Computed values

Within PBEsol, cleavage through a sheet of P on Fe sites in the (100) plane of Fe [Im-3m] (3.22 P per nm² or 1 per 4 primitive cells of the plane, neutral cell, cut between atomic planes 1.39 Å apart) (remark: not checked against measurements) is found to have a rigid ΔW_sep per P atom (doped minus pure crystal) of -1.04 eV, a maximum traction under rigid separation of 37.6 GPa and a change in peak cohesive stress (σ_max − σ_max,pure)/σ_max,pure of -8.2 %.